DFT results

Nb-V-Pt compound Nb14VPt (P4/mmm), neutral Nb vacancy defect (site 4 of 5), 32-atom cell, from the pure elements
functional: GGA-PBEsol
formation energy: 3.26 eV

Mg-Hf-Pt-Zn compound MgHfPtZn (F-43m), neutral Hf-on-Pt antisite defect, 32-atom cell, from the pure elements
functional: r²SCAN+SOC
remark: doubtful: it includes the strain energy of another functional's geometry
formation energy: 4.62 eV

YPt2Ge (P63/mmc), neutral Pt vacancy, 32-atom cell, from the pure elements
functional: PET-OMAD-S (machine-learned potential)
formation energy: 1.49 eV

Sr-Ca compound Sr11Ca (P4/mmm), neutral Sr vacancy defect (site 2 of 5), 24-atom cell, Sr-rich
functional: r²SCAN
formation energy: 1.18 eV

Zr-Ir-Ga compound Zr4IrGa (I422), neutral Zr-on-Ir antisite defect, 24-atom cell, from the pure elements
functional: LAK
remark: doubtful: it includes the strain energy of another functional's geometry
formation energy: 3.39 eV

V-Mn-Co compound V6MnCo (P4/mmm), neutral Mn-on-Co antisite defect, 32-atom cell, from the pure elements
functional: r²SCAN+rVV10
formation energy: -0.06 eV

Sc3In3Al2N8 (P3m1), neutral Sc vacancy, 32-atom cell, from the pure elements
functional: GGA-PBEsol
formation energy: 9.70 eV

InGaAl2N4 (indium gallium aluminum nitride) (I-42m), neutral Ga-on-N antisite defect, 40-atom cell, from the pure elements
functional: GGA-PBEsol
formation energy: 6.69 eV

SrLi2AsH (Cmcm), neutral H vacancy defect, 40-atom cell, from the pure elements
functional: GGA-PBEsol
formation energy: 1.16 eV

Zr6CN (P-31c), neutral N interstitial, 32-atom cell, from the pure elements
functional: WC
remark: doubtful: it includes the strain energy of another functional's geometry
formation energy: -4.40 eV

TaNbMo2C2 (tantalum niobium molybdenum carbide) (P3m1), neutral C vacancy defect (next to 3 Mo and 3 Ta), 24-atom cell, from the pure elements
functional: r²SCAN+SOC
formation energy: 2.57 eV

W-Mo compound W7Mo5 (Cmmm), neutral Mo-on-W antisite defect (site 2 of 3), 24-atom cell, Mo-rich
functional: HSE
remark: doubtful: it includes the strain energy of another functional's geometry
formation energy: 0.02 eV

HfZrW2C4 (hafnium zirconium tungsten carbide) (C2/m), neutral C vacancy defect (next to 1 Hf, 3 W and 2 Zr), 32-atom cell, from the pure elements
functional: r²SCAN+SOC
remark: doubtful: it includes the strain energy of another functional's geometry
formation energy: 0.45 eV

BiSnSbTe4, neutral Sn-on-Sb antisite defect in a sheet, 28-atom cell, from the pure elements
functional: GGA-PBEsol
formation energy: -0.01 eV

SrLa3Rh8 (R3m), neutral La vacancy (next to 4 La and 12 Rh), 36-atom cell, from the pure elements
functional: r²SCAN
formation energy: 2.77 eV

ordered Mg0.125Cd0.875Te (Fmm2), neutral Te vacancy defect (site 1 of 4), 32-atom cell, from the pure elements
functional: GGA-PBEsol
formation energy: 2.60 eV